Calculated properties

## amorphous InGaZnO4 of low density (5.24 g/cm³), O atom (bonded to 1 Ga and 2 Zn; 3.47 Å from the defect) at an O vacancy (charge 0; the missing O was bonded to 1 In, 2 Ga and 1 Zn; nearest metals Zn at 1.7 Å, Ga at 1.8 Å, Ga at 1.9 Å, In at 2.5 Å and Zn at 3.7 Å)
HSE06 on r2SCAN geometries results
remark: such values missed their lab check; a learned potential made the glass
¹⁷O C_Q: 4.04 MHz

## amorphous In-Ga-Zn oxide (In:Ga:Zn = 1:4:1), O atom (bonded to 3 Ga; 3.55 Å from the defect) at interstitial H (charge -1; as a hydroxyl; nearest metals Ga at 2.4 Å, In at 2.4 Å, Ga at 2.6 Å, Ga at 2.7 Å and Ga at 3.3 Å)
LAK on r2SCAN geometries results
remark: such values missed their lab check; a learned potential made the glass; metals trap two of the electrons, and in HSE06 such forms are almost never as stable as charge +1; includes a lasting rearrangement of the glass
¹⁷O C_Q: 3.96 MHz

## amorphous In-Ga-O with In:Ga = 2:1, O atom (bonded to 3 In and 1 Ga; 2.97 Å from the defect) at an O vacancy holding two H (charge +2; as one H on metal and a hydroxyl; the missing O was bonded to 4 In; nearest metals In at 2.1 Å, In at 2.2 Å, In at 2.3 Å, In at 2.6 Å and In at 3.6 Å)
HSE06 on r2SCAN geometries results
remark: such values missed their lab check; a learned potential made the glass
¹⁷O C_Q: 2.14 MHz

## amorphous In-Ga-O with In:Ga = 1:1, O atom (bonded to 1 In and 2 Ga; 3.11 Å from the defect) at interstitial H (charge -1; as a hydroxyl; nearest metals Ga at 2.5 Å, In at 2.6 Å, Ga at 2.8 Å, In at 3.2 Å and In at 3.3 Å)
HSE06 on r2SCAN geometries results
remark: such values missed their lab check; a learned potential made the glass; metals trap two of the electrons, and in HSE06 such forms are almost never as stable as charge +1
¹⁷O C_Q: -4.43 MHz

## amorphous In-Ga-O with In:Ga = 1:2, O atom (bonded to 3 Ga at 1.86 to 1.89 Å), quenched sample no. 1, free of defects
r2SCAN with semicore states results
remark: such values missed their lab check; a learned potential made the glass
¹⁷O C_Q: 3.62 MHz

## Ga2O3 (amorphous), O atom (bonded to 3 Ga; 3.74 Å from the defect) at an O vacancy holding one H (charge -1; as H on metal; the missing O was bonded to 3 Ga; nearest metals Ga at 1.7 Å, Ga at 1.8 Å, Ga at 2.5 Å, Ga at 3.0 Å and Ga at 3.7 Å)
HSE06 on r2SCAN geometries results
remark: such values missed their lab check; a learned potential made the glass; metals trap two of the electrons, and in HSE06 such forms are almost never as stable as charge +1
¹⁷O C_Q: 3.31 MHz

## amorphous 2:1:1 indium-gallium-zinc oxide, O atom (bonded to 3 In at 2.04 to 2.11 Å), quenched sample no. 6, free of defects
r2SCAN results
remark: such values missed their lab check; a learned potential made the glass
¹⁷O C_Q: 5.03 MHz
asymmetry parameter η of the electric field gradient tensor: 0.28

## amorphous In-Ga-O with In:Ga = 3:1, O atom (bonded to 3 In at 2.07 to 2.11 Å), quenched sample no. 4, free of defects
HSE06 on r2SCAN geometries results
remark: such values missed their lab check; a learned potential made the glass
¹⁷O C_Q: 5.65 MHz